We ran HSE06 on hexagonal PtZn3 (#194) and found that its calculated energy band gap is 0.00 eV. We ran r²SCAN+D3(BJ) on orthorhombic ordered CaMgAu2Al0.5Ga0.5 (#21) and found that its atomic volume is 20.7 A^3/atom. We ran MACE-MPA-0+D3(BJ) (machine-learned potential) on rhombohedral Mg3Y2O6 (#160) and found that its atomic volume is 13.8 A^3/atom. We ran PET-OMat-S (machine-learned potential) on Nb2NiRh3Al6 (I4mm) and found that its atomic volume is 14.4 A^3/atom.